Computed values

Q: What does PET-OMat-S (machine-learned potential) give for InGaNAs (Pmm2)?
A: The ΔH_mix relative to Ga2NAs (P-4m2) and In2NAs (P-4m2) is 14.96 meV per atom.